Calculated properties

Task: estimate the Boltzmann equation in PET-MAD, on a structure that the potential relaxed and DFT didn't result for MgSiP<sub>2</sub> (I-42d, no. 122) (temperature: 300).
Answer: direction-averaged lattice thermal conductivity at 300 K from the phonon BTE with a machine-learning interatomic potential 29.40 W/m-K, maximum directional lattice thermal conductivity κ<sub>lat</sub> at T = 300 K (BTE with MLIP force constants) 29.82 W/m-K, phonon thermal conductivity κ<sub>ph</sub> in the direction where it is lowest, from the Boltzmann equation with an ML potential at 300 K 28.55 W/m-K, κ<sub>L</sub> anisotropy (max/min) at 300 K from the phonon BTE with an ML potential 1.04, κ<sub>L</sub>,avg (300 K, isotopically pure, BTE, MLIP) 30.12 W/m-K and average phonon broadening relative to mode frequency at 300 K from the BTE with a machine-learning force field 0.54 %

Task: estimate the Boltzmann equation in PET-MAD, on a structure that the potential relaxed and DFT didn't result for MgSiN2 (Pna21) (temperature: 300).
Answer: direction-averaged lattice thermal conductivity at 300 K from the phonon BTE with a machine-learning interatomic potential 48.55 W/m-K, maximum directional lattice thermal conductivity κ<sub>lat</sub> at T = 300 K (BTE with MLIP force constants) 49.85 W/m-K, phonon thermal conductivity κ<sub>ph</sub> in the direction where it is lowest, from the Boltzmann equation with an ML potential at 300 K 46.37 W/m-K, κ<sub>L</sub> anisotropy (max/min) at 300 K from the phonon BTE with an ML potential 1.07, κ<sub>L</sub>,avg (300 K, isotopically pure, BTE, MLIP) 50.59 W/m-K and average phonon broadening relative to mode frequency at 300 K from the BTE with a machine-learning force field 0.47 %